Within r²SCAN, MoCu$_{6}$ (P3, No. 143) is found to have a formation energy from the elements of 0.05 eV per atom.
Within r²SCAN, CaMnSiO4F (P-1) is found to have a formation energy from the elements of -2.98 eV per atom.
NaMgIrH$_{6}$ (F$\bar{4}$3m, No. 216) was studied in r²SCAN, where its formation energy from the elements equals -0.46 eV per atom.
Mn2Au2Te (P21/m) was studied in r2SCAN+rVV10, where its formation energy from the elements equals -0.33 eV per atom.
Within r2SCAN+rVV10, Sr3(BO3)2 (R-3c) is found to have a formation energy from the elements of -3.15 eV per atom.
La$_{2}$NiAl$_{7}$ (I4$_{1}$md, No. 109) was studied in r²SCAN, where its formation energy from the elements equals -0.53 eV per atom.
Within r²SCAN, Be$_{2}$PCl (I$\bar{4}$2d, No. 122) is found to have a formation energy from the elements of -0.67 eV per atom.
ThCo$_{3}$ (R$\bar{3}$m, No. 166) was studied in r²SCAN, where its formation energy from the elements equals -0.04 eV per atom.
Within r²SCAN, ZrO2 (Pca21) is found to have a formation energy from the elements of -3.73 eV per atom. When ZrO2 (α, monoclinic, P21/c) is measured, the formation enthalpy is -263.04 kcal/mol (single crystal, 298.15 K).
Within r2SCAN+rVV10, BiPtAlSe4 (P2_1/m, no. 11) is found to have a formation energy from the elements of -0.47 eV per atom.
Within r2SCAN+rVV10, SnVO$_{3}$F (Pnma, No. 62) is found to have a formation energy from the elements of -2.25 eV per atom.
Within r²SCAN, Be4BP (I41/amd) is found to have a formation energy from the elements of -0.14 eV per atom.
Ni2OsO4 (I41/amd) was studied in r2SCAN+U, where its formation energy from the elements equals -0.94 eV per atom.
Ag$_{2}$Ir$_{2}$O$_{5}$ (P2$_{1}$/c, No. 14) was studied in r²SCAN, where its formation energy from the elements equals -0.61 eV per atom.
Within r²SCAN, Nb$_{3}$Cr$_{2}$In (P4$_{2}$/mmc, No. 131) is found to have a formation energy from the elements of 0.12 eV per atom.
barium carbide (BaC$_{2}$) (I4/mcm, No. 140) was studied in r²SCAN, where its formation energy from the elements equals 0.04 eV per atom. In the lab, BaC2 (I4/mmm) shows a formation enthalpy of -18 kcal/mol (298 K).
Within r2SCAN+rVV10, tantalum triselenide (TaSe$_{3}$) (P2$_{1}$/m, No. 11) (spin-unpolarized) is found to have a formation energy from the elements of -0.76 eV per atom.
Within r2SCAN+rVV10, ThCu$_{5}$Sb$_{2}$ (P2$_{1}$/m, No. 11) (spin-unpolarized) is found to have a formation energy from the elements of -0.29 eV per atom.
Sc$_{3}$Sn$_{4}$B (C2, No. 5) was studied in r²SCAN, where its formation energy from the elements equals -0.52 eV per atom.
Within r²SCAN, Ba$_{2}$ScCrN$_{4}$ (Pca2$_{1}$, No. 29) is found to have a formation energy from the elements of -1.09 eV per atom.
Y$_{2}$Mn$_{2}$O$_{3}$S$_{2}$ (I4/mmm, No. 139) was studied in r²SCAN, where its formation energy from the elements equals -2.53 eV per atom.
Within r2SCAN+rVV10, PtHfTeSe6 (P21/m) is found to have a formation energy from the elements of -0.61 eV per atom.
Within r2SCAN+rVV10, (O2)Al2F8 (P-1) is found to have a formation energy from the elements of -2.63 eV per atom.
Ca2V3O8 (C2/m) was studied in r2SCAN+U, where its formation energy from the elements equals -2.84 eV per atom.
CoSnWO$_{6}$ (P$\bar{1}$, No. 2) was studied in r2SCAN+U+rVV10, where its formation energy from the elements equals -1.95 eV per atom.
Within r2SCAN+U+rVV10, CuCrF$_{8}$ (P$\bar{1}$, No. 2) is found to have a formation energy from the elements of -2.03 eV per atom.
Within r²SCAN, cesium auride (CsAu) (F$\bar{4}$3m, No. 216) is found to have a formation energy from the elements of -0.17 eV per atom.
Within r²SCAN, Cu$_{2}$Zn$_{2}$O$_{3}$ (R$\bar{3}$m, No. 166) is found to have a formation energy from the elements of -0.97 eV per atom.
Within r2SCAN+U, Mg$_{3}$VO$_{4}$ (P2/c, No. 13) is found to have a formation energy from the elements of -2.81 eV per atom.
Cr$_{2}$CuAs$_{2}$ (Cmcm, No. 63) was studied in r2SCAN+rVV10, where its formation energy from the elements equals -0.27 eV per atom.
Within r²SCAN, CuGaO (C2/m) is found to have a formation energy from the elements of -1.15 eV per atom.
Within r²SCAN, MoB$_{2}$O$_{6}$ (C2, No. 5) is found to have a formation energy from the elements of -2.28 eV per atom.